DFT results

HgCd4Te5 [R3m] | r2SCAN+rVV10 and r2SCAN | elastic constant (C11): 65.1 GPa | elastic constant (C12): 33.9 GPa | elastic constant (C13): 29.9 GPa | elastic constant (C33): 68.6 GPa | elastic constant (C44): 11.6 GPa | elastic constant (C14): -5.5 GPa